Task: estimate the PW91 result for Zr3CN2 in C2/m, No. 12.
Answer: DOS near E_F (about ±0.4 eV) 0.294 states/eV per atom

Task: estimate the GGA-PBEsol result for ordered Sc0.5In0.5N in P-6m2, No. 187 (+3.6% uniaxial strain along [0001]).
Answer: wavenumber of the lowest-lying optical phonon at the Brillouin zone centre (negative if imaginary) -124.2 cm^-1